DFT results

LDA against the same mixture relaxed again gives Sc8CN3 in R-3m (compare: mixture) a LDA energy relative to the mixture of competing phases of 3 meV per atom.
LDA against the same mixture relaxed again predicts that Heusler Au2ZrIn (compare: mixture) has a LDA energy relative to the mixture of competing phases of 19 meV per atom.
LDA against the same mixture relaxed again gives CuAl2-type Zr2Ni (compare: mixture) a LDA energy relative to the mixture of competing phases of -37 meV per atom.